First-principles data

NaNCO [Cmcm] was studied in r2SCAN+rVV10, where its Hill shear modulus equals 13.08 GPa, its E_VRH equals 34.64 GPa, its νH equals 0.324, its polycrystalline longitudinal sound velocity equals 5.067 km/s and its transverse wave speed cT in a polycrystalline solid equals 2.584 km/s.